Calculations on Ba3Bi2F (Cmcm) with r2SCAN+rVV10 yield an interband part of Im ε(ω) at a photon energy of 3 eV of 7.9 and an interband part of Im ε(ω) at a photon energy of 5 eV of 5.6.

Calculations on Mg7InBi6 (R3) with r2SCAN+rVV10 yield a volume of 30.0 A^3/atom.

Calculations on Sr2Ni3RhSb4 (P-4m2) with r²SCAN yield a hyperbolic bandwidth of 0.00 eV and a mean interband ε″ (800–2500 nm) of 30.

Calculations on RbBrCl2 (R-3m) with r2SCAN+rVV10 yield a shear modulus of 8.3 GPa, a Young's modulus of elasticity of 21.5 GPa, a Poisson's ratio σ of 0.29, a calculated density of 3.36 g/cm³, a bulk modulus of 17.2 GPa and a universal anisotropy index A^U of 2.8.

With r²SCAN, we obtain for half-Heusler HfCoBi an incompressibility of 136 GPa.

With r²SCAN, we obtain for La2AgAl4Si3 (P-4m2) a dip position in the reflection spectrum of 460 nm and a reflectance at the dip of 54 %.

Calculations on Pt13Zn3 (Amm2) with r²SCAN yield a plasma energy ħω_p of 4.25 eV, a root-mean-square Fermi velocity of 3.31 ×10⁵ m/s, an interconnect figure of merit ρλ of 10.3 ×10⁻¹⁶ Ω m², a smallest principal plasma frequency of 4.21 eV, an ωp,max of 4.30 eV and a ρλ along the most favorable axis of 9.94 ×10⁻¹⁶ Ω m².

With r²SCAN, we obtain for Hf2ZrNi2AuZn3 (Amm2) an orbital-resolved DOS at EF for Hf 5d (eV⁻¹ per Hf atom) of 0.81, an orbital-resolved DOS at EF for Zr 4d (eV⁻¹ per Zr atom) of 0.89, an orbital-resolved DOS at EF for Ni 3d (eV⁻¹ per Ni atom) of 0.34, an orbital-resolved DOS at EF for Au 5d (eV⁻¹ per Au atom) of 0.069 and an orbital-resolved DOS at EF for Zn 3d (eV⁻¹ per Zn atom) of 0.010.

With r²SCAN, we obtain for Rh7Sn3B2 (Cmmm) a calculated Eg (with SOC) of 0.00 eV.

Calculations on Mg2NiGa (P6_3/mmc) with r²SCAN yield a ρ × λ (worst axis) of 42.2 ×10⁻¹⁶ Ω m².

With r²SCAN, we obtain for PtSnSb (P2_1/c) a calculated Eg (with SOC) of 0.00 eV.

Calculations on FrCu3O2 (P-3m1) with r²SCAN yield a Bader partial charge averaged over Fr sites of 0.84 e, a Bader partial charge averaged over Cu sites of 0.47 e and a Bader partial charge averaged over O sites of -1.12 e.

Calculations on CaIn2Sb (I-4m2) with r2SCAN+rVV10 yield a Bader partial charge averaged over Ca sites of 1.32 e, a Bader partial charge averaged over In sites of -0.18 e and a Bader partial charge averaged over Sb sites of -0.96 e.

With r2SCAN+rVV10, we obtain for TlCdTeBr (P3m1) a m* of holes parallel to the (001) plane of 1.3 m₀ and a hole eff. mass (c direction) of 0.53 m₀.

Calculations on RhGa (P2_13) with r²SCAN yield an orbital-resolved DOS at EF for Rh 4d (eV⁻¹ per Rh atom) of 0.28, an orbital-resolved DOS at EF for Ga 4s (eV⁻¹ per Ga atom) of 0.011 and an orbital-resolved DOS at EF for Ga 4p (eV⁻¹ per Ga atom) of 0.11.

Calculations on Pd5Zn2Si (Pbam) with r²SCAN yield a C44 of 69.5 GPa, a C55 of 82.3 GPa and a C66 of 39.4 GPa.

Calculations on Sr2Pd6Si (R-3m) with r²SCAN yield an interband part of Im ε(ω) at a photon energy of 3 eV of 12 and an interband part of Im ε(ω) at a photon energy of 5 eV of 5.0.

With r²SCAN, we obtain for YAgS2 (P2/m) a C46 of -2.9 GPa.

With r²SCAN, we obtain for CsCu3MnSe4 (P2_1/m) an orbital-resolved DOS at EF for Cu 3d (eV⁻¹ per Cu atom) of 0.23, an orbital-resolved DOS at EF for Mn 3d (eV⁻¹ per Mn atom) of 0.37 and an orbital-resolved DOS at EF for Se 4p (eV⁻¹ per Se atom) of 0.41.

Calculations on NbRh (P2/m) with r²SCAN yield a real part of the relative permittivity at 633 nm of -6.0 and an absorptive part ε2 of the complex permittivity for 633 nm light of 28.

Calculations on Ruddlesden-Popper Rb3Cd2Cl7 with r2SCAN+rVV10 yield a Rb 4p orbital occupancy per atom of 6.0, a VBM-referenced center of mass of the occupied Rb 4p partial DOS of -8.75 eV, a Cd 4d orbital occupancy per atom of 10, a VBM-referenced center of mass of the occupied Cd 4d partial DOS of -6.61 eV, a Cl 3p orbital occupancy per atom of 5.7 and a VBM-referenced center of mass of the occupied Cl 3p partial DOS of -1.21 eV.

With r²SCAN, we obtain for CoIrP (F-43m) a shear modulus of 103 GPa, a Young's modulus of elasticity of 274 GPa, a Poisson's ratio σ of 0.33, a calculated density of 12.2 g/cm³, a bulk modulus of 270 GPa and a universal anisotropy index A^U of 1.3.

With r2SCAN+rVV10, we obtain for PaOCl (C2/m) a NN Pa–O separation of 2.28 Å and a NN Pa–Cl separation of 2.93 Å.

With r²SCAN, we obtain for La2Pt4ZnAl3 (P-4m2) a Zn 3d orbital occupancy per atom of 9.9, a barycentre of the filled part of the Zn 3d band referenced to the Fermi energy of -7.38 eV, an Al 3p orbital occupancy per atom of 2.1 and a barycentre of the filled part of the Al 3p band referenced to the Fermi energy of -3.25 eV.